Simulation summary

With DFT-HSE06, we obtain for interstitial Ca in diamond cubic silicon (charge +1, spin 1/2, about C3v symmetry, nucleus: Si with 4 Si at 2.31 to 2.51 Å and 1 Ca at 2.55 Å, 2.55 Å from the atom with the most spin) (remark: probably depends on the cell's size) a net spin on the atom (in its Voronoi cell) of 0.022 electrons, a net s spin on the atom (in its PAW sphere) of 0.012 electrons and a net d spin on the atom (in its PAW sphere) of 0.002 electrons.
With r²SCAN on HSE06 geometries, we obtain for W at the Si position in 4H-silicon carbide (4H polytype, charge -1, spin 3/2, on the hexagonal site of Si, about C3v symmetry, nucleus: Si with 4 C at 1.85 to 1.90 Å, 3.11 Å from the atom with the most spin, mean of 6 alike) a net spin on the atom (in its Voronoi cell) of 0.037 electrons.
With r²SCAN on HSE06 geometries, we obtain for Al on Si's site next to C on Si's site in β-Si3N4 (P63/m) (charge 0, spin 1/2, about C1 symmetry, nucleus: Si with 4 N at 1.72 to 1.74 Å, 1.72 Å from the atom with the most spin, the higher in isotropic coupling's size of 2 such) a net spin on the atom (in its Voronoi cell) of 0.004 electrons.
Calculations on interstitial Ti in baddeleyite-type hafnia (charge +3, spin 1/2, about C1 symmetry, nucleus: Hf with 7 O at 2.02 to 2.28 Å, 3.44 Å from the atom with the most spin) with r²SCAN on HSE06 geometries yield a net spin on the atom (in its Voronoi cell) of 0.003 electrons.